First-principles data

| formula | space group | system | functional | remark | result |
|---|---|---|---|---|---|
| amorphous SiO2 with 4.1 OH per nm² | - | reaction O-[C3H9Si]* + AlMe3 → O-AlMe2* + [C3H9Si]Me (AlMe3 = trimethylaluminium) at a full inhibitor layer of (dimethylamino)trimethylsilane (bound by SiMe3(NMe2) + H* → SiC3H9* + C2H7N; 2.8 per nm²), less one molecule per cell,, 1.45 nm² cell, gas at 10 Pa | transition-state theory on ωB97M-V//r2SCAN+rVV10 | not checked against measurements; one patch of a glass that a learned potential made; the slab has a lower form; with estimated vibrations | decadic logarithm of the rate coefficient in s⁻¹ for reaction out of the adsorbed state at 250 °C -7.0 |
| diplatinum silicide | I4/mmm, tetragonal | (101) surface plane, outer planes as cut: Pt/Si/Pt/Pt at depths of 0.0/0.8/1.7/3.3 Å, axes: 4.0 × 4.0 × 6.0 Å | RPBE//rev-vdW-DF2 | not checked against measurements | surface energy per unit area 1.1 J/m2 |
| diamond cubic Si | Fd-3m | Au on Si's site, charge +1, spin 1, about Cs symmetry, nucleus: Si with 4 Si at 2.34 to 2.37 Å, 3.92 Å from the atom with the most spin | DD-PBE0 on HSE06 geometries | the ground state is unsure | spin-up minus spin-down electron count in the atom's Voronoi cell 0.029 electrons |
| isolated neutral Mg–Ag diatomic system | - | putative electronic ground state | scalar-relativistic r2SCAN | - | energy of the HOMO with the atoms 1.1 Å apart -3.55 eV; energy of the HOMO with the atoms 1.2 Å apart -3.55 eV; energy of the HOMO with the atoms 1.3 Å apart -3.56 eV; energy of the HOMO with the atoms 1.4 Å apart -3.59 eV; energy of the HOMO with the atoms 1.5 Å apart -3.63 eV; energy of the HOMO with the atoms 1.6 Å apart -3.67 eV |
| pristine RuAl (110) facet | - | I atom (bonded to 2 Ru of the surface; one of 3 alike) of reacted SiI4 (split into ISi (on Ru) and 3 × I (on Ru)), coverage 1.00 × 10¹⁴ cm⁻² | r2SCAN ΔSCF on r2SCAN+rVV10 geometries | its lab check passed, but had no case like this; other products may be lower | I 3d5/2 BE (vs. E_F, one-point calibration to experiment) 619.60 eV |
| gas-phase electron-impact dissociative ionization e + SnCl₃(OH) → SnCl₂(OH)⁺ + Cl + 2e | - | - | PBE0-D3(BJ)//ωB97X-D3(BJ) | not checked against measurements | thermodynamic threshold (T = 0 K) 12.03 eV |
| reaction Ta(cyclo[CCHCHCHCH])* → Ta* + cyclo[CCHCHCHCH]* on N-terminated ε-TaN(10-11) | - | - | r2SCAN+rVV10//rev-vdW-DF2 | the same calculation in rev-vdW-DF2 missed its lab check; a much lower path may exist | transition-state energy relative to the adsorbed reactant 2.64 eV |
| Ru(CO)₃ on CsCl-structured RuSi(110), mixed Ru/Si termination | - | - | rev-vdW-DF2 | - | minimum adsorbate–surface Ru–Si distance 2.29 Å; nearest-neighbour distance from adsorbate Ru to surface Ru 2.83 Å; minimum adsorbate–surface C–Ru distance 2.14 Å; max. Ru-C bond length (adsorbate) 2.04 Å; max. C-O bond length (adsorbate) 1.17 Å |
| PZT 50/50 | R3m, rhombohedral | Nb-for-Zr substitution (NbZr) | HSE06 | less sure for a partly filled d or f shell; a charge may not be stable; the carriers may be the host's own; the host's gap is unsure; this method missed its lab check | (0/−1) level relative to the valence band maximum 3.41 eV; (0/−1) level's depth below the conduction band minimum 0.52 eV |
| a-GaZnO (Ga:Zn = 1:1) | - | Ga atom (neighbours O at 1.86, 1.86 and 1.94 Å; nearest metal Ga at 3.07 Å; 1.73 Å from the defect) with the most spin in its sphere at an O vacancy (charge +1; the missing O was bonded to 2 Ga and 1 Zn; nearest metals Ga at 1.7 Å, Ga at 2.9 Å, Zn at 3.0 Å, Ga at 3.0 Å and Ga at 3.7 Å) | r²SCAN | not checked against measurements; a learned potential made the glass; this method's Ga and In couplings were 30 to 70% too small in two measured radicals; the isotropic part lacks core polarization; this form is never the stable one in HSE06 | ⁶⁹Ga isotropic HFC constant 3494 MHz; smallest-magnitude principal value of the ⁶⁹Ga hyperfine tensor 3412 MHz; intermediate-magnitude principal value of the ⁶⁹Ga hyperfine tensor 3413 MHz; principal ⁶⁹Ga HFCC (largest in magnitude) 3657 MHz |
| one Mo ad-atom on Mo(110) covered by 1.0 ML of pseudomorphic Pd | - | - | PBEsol | the same calculation in r2SCAN+rVV10 missed its lab check on metal adatoms; functionals disagree on its spin; the added element's arrangement is assumed | adatom adsorption energy, E_ads = E(slab+atom) − E(slab) − E(atom) -3.535 eV |
| Si₀.₅Ge₀.₅(100)-(2×1) with its dimer atoms each bearing one Cl | - | etch step Cl2(g) → Cl (held as an anion, near the surface but with no covalent bond to it) + Cl (on the site's own Si and its neighbour Ge), with the surface's Si-Ge parted (the first reaction of Cl2 near the Si-Ge back bond of (*Ge)(*GeCl)(*Si)SiCl), lateral cell area of 1.22 nm² | rev-vdW-DF2//r2SCAN+rVV10 | r2SCAN+rVV10 missed its lab check on barriers; another bond may react more easily; one random arrangement of the alloy | intrinsic activation energy (relative to the adsorbed reactant) 0.45 eV; apparent activation barrier relative to the separated reactants 0.25 eV; reverse activation energy 0.52 eV; overall barrier height, max(E_j − E_i) for state j after state i 0.45 eV |
| hydrogen abstraction from H₂O* by acac*, yielding OH* and Hacac*, on Rh(111) | - | Hacac: acetylacetone (enol), acac: acetylacetonate | harmonic transition-state theory on optB88-vdW//rev-vdW-DF2 | the same calculation in rev-vdW-DF2 missed its lab check on barriers; the saddle is mainly another motion than the bond's breaking | log10 of the forward rate constant in s⁻¹ at 200 °C, per site at unit coverages 8.1; log10 of the forward rate constant in s⁻¹ at 300 °C, per site at unit coverages 8.5; log10 of the forward rate constant in s⁻¹ at 400 °C, per site at unit coverages 8.8; log10 of the backward rate constant in site⁻¹ s⁻¹ at 300 °C and unit coverages 11.2 |
| gas-phase ion-pair formation e⁻ + Ni(dmamp) → Ni⁻ + dmamp⁺ (rearranged) + e⁻ | - | dmamp: 1-dimethylamino-2-methyl-2-propoxo | r2SCAN-D4//ωB97X-D3(BJ) | not checked against measurements; the double hybrid and the other functionals disagree | thermodynamic threshold (T = 0 K) 7.59 eV |
| LaF₃ surface with (0001) orientation | - | reaction La* + 3 F* + Sn(acac)2(g) → La vacancy + LaF2(acac)(g) + SnF(acac)(g) at a top La atom (originally bonded to 9 F), lateral cell area of 1.33 nm² | r2SCAN+rVV10 | this method missed its lab check on which materials etch | overall reaction energy, normalized per atom removed 5.67 eV |
| Al₄Ca | I4/mmm, tetragonal | - | RPBE | not checked against measurements | (ρ₀λ)_a, constant mean free path 14.7 ×10⁻¹⁶ Ω m²; ρλ along the c axis at constant λ 37.7 ×10⁻¹⁶ Ω m²; (ρ₀λ)_avg, average over transport directions, constant mean free path 18.5 ×10⁻¹⁶ Ω m² |